Computed values

VHfTa2Si2 (Amm2), at 6 GPa | DFT (LDA) | lattice constant a: 4.338 Å | lattice constant b: 3.432 Å | lattice constant c: 12.10 Å | density: 11.93 g/cm³ | mean distance to the nearest neighbour: 2.541 Å | mean distance from the Hf site to its 2 nearest neighbours: 2.610 Å
ordered Ba₀.₅Ca₀.₅Hf₀.₅Zr₀.₅O₃ (No. 47) | PBE0 | calculated smallest direct gap: 5.818 eV
Li₂Pd₇Pt₇ (No. 5), ε_biax = +1.5% in the (001) plane | PET-OMat-S (machine-learned potential) | volume: 15.3 Å³ per atom
Al4PAs2Sb (Pm) | MS2 (remark: doubtful) | mean electron mass: 0.31 electron masses
BiGeMgP (No. 160), under uniaxial strain of -0.8% in the [1-100] direction | DFT (PBE) (remark: doubtful) | density of states within about 0.2 eV of the Fermi level: 0.359 states/eV per atom
ordered Zr₀.₅Ti₀.₅Si (No. 59) | optB88-vdW | energy of formation: -0.49 eV per atom
AsInLaZn₂ (No. 129) | DFT (PBEsol) | volume: 21.2 Å³ per atom
BiIO₂Sr (No. 63) | r²SCAN+D4 | lowest optical phonon at the zone centre (negative if imaginary): 57.52 cm⁻¹ | mean electronic relative permittivity: 4.512 | long-wavelength refractive index (mean over directions): 2.124
InVP2Cl2 (Pm), -0.5% biaxial strain in the (100) plane | rev-vdW-DF2 | longest distance from Cl to its first shell of neighbours: 2.507 Å | strain normal to the (100) plane: 0.625 %
cubic NiO₆Sr₂W, ε_biax = -0.8% in the (111) plane | DFT (PBEsol) (remark: doubtful) | mean electron mass: 0.65 electron masses
NbO₄Ti (No. 115) | MACE-MPA-0 (machine-learned potential) | volume: 10.8 Å³ per atom
BrClCo, freestanding sheet, biaxially strained in plane by +1.5% | DFT (PBEsol) | lowest optical phonon at the zone centre (negative if imaginary): -72.89 cm⁻¹